When Zr2MoSi2 in P4/mbm, no. 127 is calculated with PET-MAD-S 1.6 (machine-learned potential), the G_Hill is 115.1 GPa, the aggregate Young's modulus Y (VRH) is 277.5 GPa, the elastic tensor component C11 is 334.1 GPa, the elastic tensor component C12 is 94.44 GPa, the elastic tensor component C13 is 76.06 GPa and the elastic tensor component C33 is 266.1 GPa.
When Cu substituting for Au (5-fold site) in La2IrAu3Ga4 in C222 (1 in 9) is calculated with DFT-r2SCAN, the D(E) averaged from about 0.4 eV below to about 0.4 eV above E_F is 0.524 states/eV per atom.
We ran DFT-r2SCAN on a (001)-oriented surface of CaSe2O5 (calcium pyroselenite) in C2/c, no. 15 (5.4 Å thick) and found that its ionization energy is 6.7 eV.
When the (001) surface of TiPd4 in I4/m (7.7 Å film) is calculated with DFT-PBEsol, the work function φ is 4.8 eV.
When a neutral Pd vacancy (12-fold site) in ZrPd5Ga in P4/mmm (28-atom cell) is calculated with revTPSS, the D(E) averaged from about 0.4 eV below to about 0.4 eV above E_F is 0.204 states/eV per atom.
When the (010) surface of Rb2CaSn2Se4 in C2/m (8.3 Å film) is calculated with DFT-HSE06, the calculated energy gap is 1.8 eV.
When the Pb_{Sn} defect (site 2 of 2) in Ba4Sn3O10 in I4/mmm, no. 139 (1 out of 6) is calculated with DFT-r2SCAN, the unit cell dimension a is 4.171 Å, the length of lattice vector c is 29.90 Å, the average nearest-neighbor distance at the 6-coordinate dopant site is 2.143 Å and the relative change in volume per atom is 1.604 %.
We ran DFT-PBEsol on the (110) ZrPdIn2 surface in P4/mmm, no. 123 (9.1 Å thick) and found that its work function φ is 4.2 eV.
We ran DFT-r2SCAN on the neutral Al_{Cu} defect (next to 3 Al and 9 Cu) in Ag3Cu2Al3 in P3m1, no. 156 (32-atom cell, μ_i = μ_i(pure element)) and found that its E_f is -0.2 eV.
We ran DFT-HSE06 on LiSr2RuO6 in I4/m, no. 87 (remark: doubtful: it includes the strain energy of another functional's geometry) and found that its enthalpy of formation is -1.8 eV/atom.
When CdHgMg4S4Se2 in Pm, no. 6 is calculated with DFT-r2SCAN, the density is 3.897 g/cc, the average distance from each atom to its closest neighbor is 2.499 Å, the unit cell dimension a is 7.138 Å, the b is 4.126 Å, the length of lattice vector c is 10.35 Å and the interaxial angle β in the conventional cell is 103.3 degrees.
When Al5GaS6 in Cm, no. 8 is calculated with PET-OMAD-S+D3(BJ) (machine-learned potential), the G_Hill is 16.96 GPa, the aggregate Young's modulus Y (VRH) is 43.51 GPa, the maximum phonon frequency at Γ (simulation cell) is 490.4 cm-1, the excess enthalpy over a mechanical mixture of C2/m GaS and C2/m AlS is 1.363 meV/atom and the ν_VRH is 0.283.